r2SCAN+rVV10 gives Cl3KSn in Pnma, no. 62 a net magnetic moment μ of 0.00 μB/atom.

r²SCAN gives O5P2Pr4Zn2 in R-3m, no. 166 (remark: 4f moments left out) a net magnetic moment μ of 0.00 μB/atom.

GGA-PBE gives HfRe in Pm-3m a net magnetic moment μ of 0.00 μB/atom.

r2SCAN+rVV10 predicts that layered perovskite F4K2Ni has a net magnetic moment μ of 0.00 μB/atom.

r2SCAN+rVV10 gives Hf2Tl in P4/nmm a net magnetic moment μ of 0.00 μB/atom.

r²SCAN gives BaRu2B2 in Fddd a net magnetic moment μ of 0.00 μB/atom.

r²SCAN gives K6MgO4 in P63mc, no. 186 a net magnetic moment μ of 0.00 μB/atom.

r2SCAN+rVV10 gives O2Ti(B) a net magnetic moment μ of 0.00 μB/atom.

r2SCAN+rVV10 gives O6PbSiTe in P312, no. 149 a net magnetic moment μ of 0.00 μB/atom.

r²SCAN predicts that Rb2PtH6 in Fm-3m has a net magnetic moment μ of 0.00 μB/atom.

r²SCAN gives LiMgNi3Tb3 in Cm, no. 8 (remark: 4f moments left out) a net magnetic moment μ of 0.00 μB/atom.

r2SCAN+rVV10 predicts that AlCaInTe4 in P4/nbm, no. 125 has a net magnetic moment μ of 0.00 μB/atom.

GGA-PBE predicts that rock-salt ScSb in Fm-3m has a net magnetic moment μ of 0.00 μB/atom.

r2SCAN+rVV10 predicts that Br5InSTi in Pc, no. 7 has a net magnetic moment μ of 0.00 μB/atom.

r²SCAN predicts that CoGa2Ir in Fm-3m, no. 225 has a net magnetic moment μ of 0.00 μB/atom.

r²SCAN predicts that O6ReTa in Fm-3m, no. 225 has a net magnetic moment μ of 0.00 μB/atom.

r2SCAN+rVV10 predicts that AcISn in C2/m, no. 12 has a net magnetic moment μ of 0.00 μB/atom.

r²SCAN predicts that BiNaS2 in R-3m, no. 166 has a net magnetic moment μ of 0.00 μB/atom.

r²SCAN predicts that O5SeY2 in P-1, no. 2 has a net magnetic moment μ of 0.00 μB/atom.

r²SCAN predicts that CN2Th3 in Immm, no. 71 has a net magnetic moment μ of 0.00 μB/atom.

r²SCAN predicts that CsSe3Ta in Cmc21, no. 36 has a net magnetic moment μ of 0.00 μB/atom.

r2SCAN+U gives Co3CsO6 in P-31m, no. 162 a net magnetic moment μ of 0.00 μB/atom.

r2SCAN+U gives F6NiRb2 in Fm-3m, no. 225 a net magnetic moment μ of 0.00 μB/atom.

r²SCAN gives trirutile-type F6GeLi2 a net magnetic moment μ of 0.00 μB/atom.

r2SCAN+rVV10 predicts that Br6LuNa3 in P21/c, no. 14 has a net magnetic moment μ of 0.00 μB/atom.

r2SCAN+rVV10 predicts that CaF6Pb2 in P-3, no. 147 has a net magnetic moment μ of 0.00 μB/atom.

r²SCAN predicts that Sr2CoO4 in I4/mmm has a net magnetic moment μ of 0.29 μB/atom.

r²SCAN predicts that Al2O6ScY in Pmn21, no. 31 has a net magnetic moment μ of 0.00 μB/atom.

r²SCAN gives AlReSi in Pnma, no. 62 a net magnetic moment μ of 0.00 μB/atom.

r²SCAN predicts that AlF4Rb in P4/mbm, no. 127 has a net magnetic moment μ of 0.00 μB/atom.

r²SCAN gives SrLaCuO4 in I4mm a net magnetic moment μ of 0.00 μB/atom.

r²SCAN predicts that Ho2Ni2Pb in Cmmm, no. 65 (remark: 4f moments left out) has a net magnetic moment μ of 0.00 μB/atom.